Computed values

1. cubic Pt₂TeSe₄ in #227: r²SCAN+rVV10 density 8.02 g/cm³, energy above competing phases 301 meV/atom, cohesive energy 3.73 eV/atom, states at Fermi level 0.80 per eV per atom